DFT results

Sc5IrGa4 [P4/mmm] was studied in DFT (r2SCAN), where its spectral width of the hyperbolic regime equals 0.00 eV and its mean interband ε″ (800–2500 nm) equals 30.
BaZn$_2$AlSn [I4mm] was studied in DFT (r2SCAN), where its Re(ε) at 633 nm equals 6.4 and its dielectric loss factor ε″ at 633 nm wavelength equals 22.
Y$_2$Pd$_6$P$_3$ [P-62m] was studied in DFT (r2SCAN), where its 4d-projected local density of states at the Fermi level per eV per yttrium atom equals 0.49, its 4d-projected local density of states at the Fermi level per eV per palladium atom equals 0.27 and its 3p-projected local density of states at the Fermi level per eV per phosphorus atom equals 0.34.
Within DFT (r2SCAN), Y$_2$Au$_3$Al [Fmmm] is found to have a theoretical E$_g$ (with SOC) of 0.00 eV.
C$_{14}$H$_{14}$FNO$_2$ [P-1] was studied in r2SCAN+rVV10, where its electric field gradient V$_{zz}$ at N equals -6.63 ×10²¹ V/m², its N quadrupolar asymmetry parameter η$_Q$ equals 0.33, its modulus of the nitrogen nuclear quadrupole coupling e²Qq/h equals 3.28 MHz, its highest pure quadrupole resonance frequency of nitrogen equals 2.73 MHz, its electric field gradient V$_{zz}$ at F equals 27.7 ×10²¹ V/m² and its F quadrupolar asymmetry parameter η$_Q$ equals 0.17.
Within DFT (r2SCAN), Ca2RuF8 [C2/m] is found to have a cell volume per atom of 13 Å³/atom.
C$_4$H$_{10}$CuN$_{12}$ [P2$_1$/c] was studied in r2SCAN+rVV10, where its saturation magnetic polarisation J$_s$ equals 0.051 T.
Within DFT (r2SCAN), BaMg$_2$Sn$_2$ [P4/nmm] is found to have a volume-normalised absorption cross-section of a small spherical particle in water over 400–700 nm of 11 μm²/μm³ and a volume-normalised absorption cross-section of a small spherical particle in water over 700–1350 nm of 8.5 μm²/μm³.
Cr$_2$Pu$_5$S$_{12}$ [C2/m] was studied in hybrid DFT (HSE06), where its theoretical E$_g$ equals 0.7 eV.
Y$_3$SiTe$_2$ [C2/c] was studied in r2SCAN+rVV10, where its volume-normalised absorption cross-section of a small spherical particle in water over 400–700 nm equals 13 μm²/μm³ and its volume-normalised absorption cross-section of a small spherical particle in water over 700–1350 nm equals 10 μm²/μm³.
Within DFT (r2SCAN), NbCo [Cmcm] is found to have a largest magnetic moment from the spin density integrated over an atomic sphere of 0.99 Bohr magnetons.
AgCoSe$_2$ [P2$_1$/m] was studied in DFT (r2SCAN), where its average partial charge on silver by Bader partitioning equals 0.23 e, its average partial charge on cobalt by Bader partitioning equals 0.62 e and its average partial charge on selenium by Bader partitioning equals -0.42 e.